Sr₂CN₂F₂ (P-3m1, No. 164), absolute temperature 300 K / DFT-r2SCAN / median v_g (heat carriers, highest-κ direction) 2.2 km s⁻¹ / median lifetime of the phonons responsible for heat conduction along the easiest heat-flow direction 10 ps
NiCl₂O₈ (R-3, No. 148), absolute temperature 300 K / r²SCAN+rVV10 / median v_g (heat carriers, highest-κ direction) 2.2 km s⁻¹ / median lifetime of the phonons responsible for heat conduction along the easiest heat-flow direction 4.2 ps
Fe₂H₃P₃O₉ (P6₃/m, No. 176), absolute temperature 300 K / r²SCAN+U / median v_g (heat carriers, highest-κ direction) 2.8 km s⁻¹ / median lifetime of the phonons responsible for heat conduction along the easiest heat-flow direction 11 ps
Ti₂O₉P₂ (P-1, No. 2), absolute temperature 600 K / DFT-r2SCAN / median v_g (heat carriers, highest-κ direction) 2.4 km s⁻¹ / median lifetime of the phonons responsible for heat conduction along the easiest heat-flow direction 2.2 ps